Compound, Space group, System, Functional, Remark, Result
corundum (alumina), -, "Cuᵢ defect, net spin 2 μB at charge +3 and 1 μB at charge +2", HISS, such values missed their lab check, "relaxation energy in charge state +3, from the equilibrium geometry of charge state +2 1.29 eV; Huang–Rhys factor on the q = +3 potential energy surface, starting from the q = +2 structure 17; energy of the effective phonon mode at charge +3, 1D configuration coordinate for the +3/+2 transition 67 meV; relaxation energy in charge state +2, from the equilibrium geometry of charge state +3 1.39 eV; Huang–Rhys factor on the q = +2 potential energy surface, starting from the q = +3 structure 18; energy of the effective phonon mode at charge +2, 1D configuration coordinate for the +3/+2 transition 68 meV"
monoclinic hafnium oxide, -, "nearest-neighbor W_Hf–La_Hf pair, charge -2, spin 3/2, about C1 symmetry, nucleus: Hf with 7 O at 2.03 to 2.27 Å, 3.35 Å from the atom with the most spin", DFT-HSE06, hardly checked against measurements for such a metal; the isotropic part lacks core polarization, isotropic component of the ¹⁷⁷Hf hyperfine tensor 5.75 MHz; ¹⁷⁷Hf anisotropic hyperfine parameter b (A∥ = a + 2b) -0.22 MHz
zinc-blende BP, F-43m, "H on P's site, charge -1, 1 unpaired electron, H relaxed off the site, no free-carrier scattering", HSE06 (partly with r²SCAN force constants) + T-matrix and Boltzmann transport, "the same calculation in r2SCAN missed its lab check on dopants that give free carriers; leaves out scattering by the defect's spin or reorientation; from a small supercell, whose images affect the defect strongly", critical defect concentration for a 10% drop in κL at 300 K 2.3e+18 cm^-3; critical defect concentration for a 50% drop in κL at 300 K 3.2e+19 cm^-3
"InGaZnO₄ (amorphous, low density, 5.24 g/cm³)", -, "O atom (neighbours In at 2.05 Å (which has 4 O), In at 2.08 Å (5 O), In at 2.13 Å (6 O)), defect-free, quenched sample 8, 1 eV broadening, energy scale calibrated to ZnO's measured peak", LAK with a full core hole on r²SCAN geometries, not checked against measurements; a learned potential made the glass, "cross section at the 1st of 2 maxima in the O K-edge NEXAFS spectrum 0.99 Mb; σ_peak (O K-edge, 2nd of 2 peaks) 0.74 Mb"
"Si(100) 2×1 with both atoms of every dimer bearing one Br, and F in place of 6.8 Br per nm²", -, "reaction Br(surface) + 1/2 F2(g) → F(surface) + 1/2 Br2(g), 1.18 nm² cell", HSE06//r²SCAN+rVV10, r2SCAN+rVV10 missed its lab check on metals, "coverage-averaged reaction energy, 0 → this coverage -2.53 eV"
amorphous In-Zn-O with In:Zn = 5:1, -, "O atom (bonded to 3 In at 2.09 to 2.21 Å), defect-free, quenched sample 7", r²SCAN with semicore states, such values missed their lab check; a learned potential made the glass, ¹⁷O quadrupole coupling constant (C_Q) -2.17 MHz
amorphous In-Ga-Zn oxide (In:Ga:Zn = 3:2:1), -, "O atom (neighbours Ga at 1.80 Å (which has 5 O), Zn at 2.03 Å (5 O), In at 2.11 Å (6 O)), defect-free, quenched sample 2, 1 eV broadening, energy scale calibrated to ZnO's measured peak", LAK with a full core hole on r²SCAN geometries, not checked against measurements; a learned potential made the glass, "cross section at the 1st of 3 maxima in the O K-edge NEXAFS spectrum 1.32 Mb; σ_peak (O K-edge, 2nd of 3 peaks) 0.53 Mb; σ_peak (O K-edge XAS, peak 3 of 3) 0.64 Mb"
Ge₄SeS₃, P1̄, "Niᵢ defect, an ordered alloy", r²SCAN+rVV10, this charge state isn't settled, Bader charge of the Ni atom in charge state +2 0.47 e
amorphous SiO₂ with 4.1 OH groups/nm², -, "C atom (in a molecule with no bond to the surface; bonded to H, C and N; one of 2 alike) of intact adsorbed imidazole, coverage 0.69 per nm²", r²SCAN ΔSCF on r²SCAN+rVV10 geometries, "not checked against measurements; one small patch, and a learned potential made the glass; the surface is metastable, as it has a lower form", "core-level C 1s binding-energy shift (relative to C bonded to H, C and N in gaseous imidazole, a mean over 2 such atoms) -0.28 eV; initial-state part of the C 1s shift (relative to C bonded to H, C and N in gaseous imidazole, a mean over 2 such atoms) 0.48 eV; final-state (screening) part of the C 1s shift (relative to C bonded to H, C and N in gaseous imidazole, a mean over 2 such atoms) -0.76 eV"
wurtzite BeO, P63mc, Pb on Be's site, G₀W₀@r²SCAN + r²SCAN relaxation energies, "spin-orbit coupling matters here, and is left out; the host's gap may be too narrow; not converged with the cell's size; not checked against measurements", (1+/0) defect level above the top of the valence band 4.42 eV; (0/1-) defect level above the top of the valence band 8.87 eV; (1-/2-) defect level above the top of the valence band 9.09 eV
rutile germanium dioxide, -, "Os_Ge defect, net spin 3 μB at charge +1 and 2 μB at charge 0", DD-r²SCAN, the spin is unsure; such values missed their lab check, emission FWHM at 0 K for electron capture in charge state +1 0.56 eV; 0 K emission peak width (FWHM) for capture of a VBM hole by the 0 charge state 0.55 eV
carbon, Fd3̄m, "Cᵢ defect, net spin 1 μB at charge -1 and 0 μB at charge -2, in a metastable form at charge -2", DD-r²SCAN, one charge would lose its carrier to a band; such values missed their lab check, "vertical PL energy, valence band hole captured by the defect at q = -2 5.57 eV"